First-principles data

SevenNet-0 (machine-learned potential) gives the Ga_Pb defect in hexagonal Th-Pb compound Th5Pb3 (P6_3/mcm) (site fraction 1/12) a substitutional energy of -0.13 eV. HSE06 predicts that the Ga_Pt defect in tetragonal Pt-Pd-Cu-Sn compound PtPdCuSn (I-4m2) (site fraction 1/8) has a substitutional energy of 1.50 eV. PET-OMat-S (machine-learned potential) gives the Mo_Ir defect in A15 IrTi3 (site fraction 1/8) a substitutional energy of 2.74 eV. MACE-MPA-0 (machine-learned potential) predicts that the Au_Ir defect in tetragonal Sc-Ir-In compound ScIr2In (P4/mmm) (site fraction 1/16) has a substitutional energy of 0.47 eV.